- bulk θ (C2/m) Al2O3: one-shot HSE06 on r²SCAN+rVV10 orbitals and geometries (remark: not checked against measurements) energy relative to the bulk α (corundum, R-3c) phase 45.1 meV per cation